DFT results

Within r2SCAN+D4, a neutral phosphorus vacancy defect in Ga$_3$BN$_3$P (space group #156) (32-atom cell) is found to have a total spin magnetic moment of the cell of 1 Bohr magnetons and a largest atomic spin magnetic moment of 0.152 Bohr magnetons.

Within hybrid DFT (HSE06), the (110) surface of TaCoCuAl (space group P4mm) (8.0 Å film) is found to have a DOS near E$_F$ (about ±0.2 eV) of 0.430 states/eV per atom.

A (11-20)-oriented surface of CrFrSe$_2$ (space group #160) (3.9 Å film) was studied in DFT (r2SCAN), where its average nearest-neighbor distance ⟨d$_{NN}$⟩ equals 2.765 Å, its film thickness (nucleus to nucleus) equals 3.214 Å and its shortest interatomic distance d$_{min}$ equals 2.436 Å.

Within HLE16, the (311) surface of NpO2 (space group Fm-3m) (8.0 Å film) is found to have a net magnetization of 1.00 μB/atom.

A (010)-oriented surface of Al$_5$Pd$_2$Ba (space group #71) (14.6 Å film) was studied in r2SCAN+SOC (remark: doubtful: it includes the strain energy of another functional's geometry), where its specific surface energy equals 1.15 J/m^2.

Within DFT-LDA, a neutral Zn-on-La antisite (site 1 of 2) in LaZnAl (space group Imm2) (24-atom cell, from the pure elements) (remark: doubtful: it includes the strain energy of another functional's geometry) is found to have a defect formation energy of 2.33 eV.

Ca$_8$Sr$_4$Ba (space group #12) was studied in optB88-vdW (remark: doubtful: it includes the strain energy of another functional's geometry), where its ΔE$_f$ equals 0.03 eV/atom.

Sr$_3$BaSe$_3$Te (space group #47) was studied in MACE-MPA-0 (machine-learned potential), where its bulk modulus equals 37 GPa.

Within r2SCAN+D3(BJ)-ATM+SOC, a (100)-oriented surface of ordered Sc$_{0.75}$In$_{0.25}$N (space group #59) (8.0 Å film) is found to have a specific surface energy of 2.93 J/m^2.

Within SevenNet-0 (machine-learned potential), a (100)-oriented surface of FeRu$_2$V$_5$ (space group #139) (10.3 Å film) is found to have a specific surface energy of 2.40 J/m^2.

Within r2SCAN+SOC, SnPt$_6$Nb (space group #123) is found to have a DOS near E$_F$ (about ±0.4 eV) of 0.583 states/eV per atom.

Within DFT-LDA, InB$_4$N$_4$P (space group #160) is found to have a DOS near E$_F$ (about ±0.4 eV) of 0.138 states/eV per atom.

Pt$_3$Te$_8$ (space group #148) was studied in DFT (r2SCAN), where its cell parameter a equals 9.473 Å and its c equals 11.08 Å.

Within DFT (PBEsol), MgSr$_2$Sb$_2$ (space group #36) is found to have a lowest zone-centre optic mode frequency (negative when imaginary) of 58.72 cm-1.

ScRb$_3$Br$_6$ (space group #148) was studied in hybrid DFT (HSE06), where its calculated largest eigenvalue gap in the neighborhood of the Fermi level equals 4.901 eV and its calculated energy of the lowest unoccupied state relative to the highest occupied state equals 4.901 eV.

Cd$_2$Ge$_2$P$_3$As (space group #5) was studied in DFT (r2SCAN), where its Θ$_D$ (elastic) equals 322.0 K.

A (110)-oriented surface of ordered CdS$_{0.5}$Se$_{0.5}$ (space group #141) (3.9 Å film) was studied in HSE06+BSE, where its binding energy of the lowest Q = 0 exciton equals 0.791 eV and its first bright exciton energy E$_X$ equals 1.056 eV.

A (010)-oriented surface of Pd$_4$Te (space group #43) (9.9 Å film) was studied in DFT (PBEsol), where its electron work function equals 4.65 eV.

A sheet of MnCoO4 (space group C2/m) (1 layer) was studied in rVV10, where its ΔE$_f$ equals -1.33 eV/atom.

Within PET-OMat-S (machine-learned potential), HgAg$_7$Sc$_2$Y$_2$ (space group #1) (remark: doubtful: the cell and its end members may not have kept one structure) is found to have a mixing energy relative to YScAg$_4$ and YScHg$_4$ in the C2/m structure of -6.422 meV/atom.

Within revTPSS, Ca2IrRh3 (space group R-3m) is found to have a DOS near E$_F$ (about ±0.4 eV) of 1.015 states/eV per atom.

Within hybrid DFT (HSE06), a (10-10)-oriented surface of ZnAg$_2$La$_6$ (space group #164) (14.1 Å film) (remark: doubtful: it includes the strain energy of another functional's geometry) is found to have a specific surface energy of 0.74 J/m^2.

Sb substituting for Cr (next to 5 Cr and 7 Ga) in Cr3Ga4 (space group C2/m) (1 in 18) was studied in DFT (r2SCAN) (remark: doubtful: the reference from which the result counts may be unsound), where its substitutional energy equals 0.29 eV.

Sc3ZrSn2N2 (space group P3m1) was studied in DFT (r2SCAN), where its cell parameter a equals 3.290 Å and its c equals 14.51 Å.

PdSrAs (space group #63) was studied in hybrid DFT (HSE06), where its average volume per atom equals 23.8 Å^3/atom.

Sn$_2$Sc$_6$O (space group #225) was studied in MACE-MPA-0 (machine-learned potential), where its isotropic shear modulus μ (Hill approximation) equals 38.77 GPa, its polycrystalline Young's modulus (Hill) equals 100.5 GPa, its c$_{11}$ equals 116.2 GPa, its c$_{12}$ equals 65.57 GPa, its c$_{44}$ equals 51.56 GPa and its Poisson's ratio ν$_H$ in the Hill approximation equals 0.297.

A (10-10)-oriented surface of indium sulphide (In$_2$S$_3$) (space group #167) (7.6 Å film) was studied in hybrid DFT (HSE06), where its specific surface energy equals 0.22 J/m^2.

Within DFT-LDA, a (001)-oriented surface of Cr$_2$As (space group #129) (18.7 Å film) (remark: doubtful) is found to have an electron work function of 4.26 eV.

Tin at the indium position in full-Heusler InCo$_2$Cr (1 in 8) was studied in hybrid DFT (HSE06), where its DOS near E$_F$ (about ±0.4 eV) equals 0.503 states/eV per atom, its spin polarization near E$_F$ equals -4.51 %, its total spin magnetic moment of the cell equals 52.73 Bohr magnetons and its largest atomic spin magnetic moment equals 3.217 Bohr magnetons.

Gallium at the silicon position (site 1 of 4) in ordered Sn$_{0.1}$Si$_{0.4}$Ge$_{0.5}$ (space group #160) (1 in 16) was studied in DFT (PBEsol), where its DOS near E$_F$ (about ±0.4 eV) equals 0.091 states/eV per atom.

Within hybrid DFT (HSE06), Ga$_6$Co$_5$ (space group #71) (remark: doubtful: it includes the strain energy of another functional's geometry) is found to have a ΔE$_f$ of -0.07 eV/atom.

double perovskite MoNiBa$_2$O$_6$ (space group #225) was studied in r2SCAN+rVV10, where its bulk modulus equals 151 GPa.